crystal & space group & system & method & E_vac − EF [eV] \\
\hline
Fe3PtN & Pm-3m, cubic & (3 1 0) slab & r²SCAN & 4.24 \\
MnS2 & Pnnm, orthorhombic & (1 2 0) slab & r²SCAN+rVV10 & 5.78 \\
TaRu3 & Pm-3m, cubic & (2 1 1) slab & r²SCAN & 4.42 \\
Mo3C2 & Fddd & (100) surface & r²SCAN & 4.32 \\
TaMnAl & Imma, orthorhombic & (0 1 3) slab & r²SCAN & 4.19 \\
VPdSi & Pnma & (210) surface & r²SCAN & 4.72 \\
LaCoNi4 & Cmmm, orthorhombic & (1 3 1) slab & r²SCAN & 3.66 \\
Ti2BC & C2/m, monoclinic & (1 1 2) slab & r²SCAN & 4.11 \\
ZrNb5C5 & C2/m, monoclinic & (1 0 1) slab & r²SCAN & 3.69 \\
Sc3B4C & R-3m & (01-18) surface & r²SCAN & 3.70 \\
SrBeSi & P6_3/mmc, hexagonal & (0001) slab & r²SCAN & 1.92 \\
Na2MgPb & Cmcm, orthorhombic & (1 1 0) slab & r²SCAN & 2.95 \\